Simulation summary

Al5P2As3 (space group Imm2) | PBEsol (remark: doubtful) | average electron effective mass: 0.31 m0